Task: estimate the r2SCAN+rVV10 result for HgPd2Te3 [P-3m1].
Answer: volume per atom 24.5 Å³/atom

Task: estimate the r2SCAN result for FeZrP [Pnma].
Answer: E<sub>form</sub> -1.02 eV atom⁻¹